β-Si3N4 by r2SCAN -> mass density 3.20 g/cm^3, decomposition energy ΔE_d (compound minus competing phases) -500 meV/atom, atomization energy per atom 6.02 eV per atom; vs lab value: density 3.2 g/cm³ (β); Si3N4 (α, P31c): cohesive energy 3993.2 kJ/mol
orthorhombic ZnF2 (Pnma), NM calculation by r2SCAN -> mass density 4.74 g/cm^3, atomization energy per atom 3.62 eV per atom; vs lab value: ZnF2 (P42/mnm): cohesive energy 244.8 kcal/mol (experimental atomization energy per formula unit); ZnF2 (tetragonal, P42/mnm): density 4.84 g/cm³
CsAg (Pm-3m) by r2SCAN -> mass density 4.58 g/cm^3, atomization energy per atom 1.67 eV per atom, total DOS at the Fermi energy 0.03 per eV per atom
orthorhombic K2Li2Be3F10 (Fdd2) by r2SCAN+rVV10 -> mass density 2.43 g/cm^3, decomposition energy ΔE_d (compound minus competing phases) 10 meV/atom, atomization energy per atom 4.89 eV per atom
CsCl-type MgPd by r2SCAN -> mass density 6.91 g/cm^3, decomposition energy ΔE_d (compound minus competing phases) -78 meV/atom, atomization energy per atom 3.62 eV per atom, total DOS at the Fermi energy 0.40 per eV per atom
monoclinic Ge2As2Te (Cc) by r2SCAN+D4 -> mass density 5.43 g/cm^3
hexagonal LuIr3B2 (P6/mmm) by r2SCAN -> mass density 16.25 g/cm^3, decomposition energy ΔE_d (compound minus competing phases) 5 meV/atom, atomization energy per atom 7.08 eV per atom, total DOS at the Fermi energy 0.30 per eV per atom
orthorhombic LuGaGeO5 (Pbam) by r2SCAN -> mass density 7.72 g/cm^3, decomposition energy ΔE_d (compound minus competing phases) 3 meV/atom, atomization energy per atom 5.75 eV per atom